ordered GaP0.2As0.8 [R3m] was studied in DFT (PBEsol), where its electron effective mass m* equals 0.03 m₀. Within DFT (r2SCAN), ordered Al0.25Ga0.75N [P3m1] (under uniaxial strain of -2.25% in the [11-20] direction) is found to have an electron effective mass m* of 0.22 m₀. Within DFT (r2SCAN), ZnTeO4 [F-43m] is found to have an electron effective mass m* of 0.32 m₀. Within DFT-LDA, alpha-cristobalite-like carbon dioxide [P41212] is found to have an electron effective mass m* of 0.91 m₀. Within GLLB-SC, B1 zinc oxide (+0.8% (001) biaxial strain) is found to have an electron effective mass m* of 0.22 m₀. Experiment gives unstrained ZnO (hexagonal (C6v), P63mc) an electron mass of 0.28 m_e (single crystal). Pb3SSeTe [P3m1] was studied in DFT (PBEsol), where its electron effective mass m* equals 0.12 m₀. Within DFT (PBE), ordered Mg0.75Zn0.25Se [P3m1] is found to have an electron effective mass m* of 0.17 m₀. NaAsF6 [Fm-3m] was studied in DFT (PBEsol), where its electron effective mass m* equals 0.94 m₀.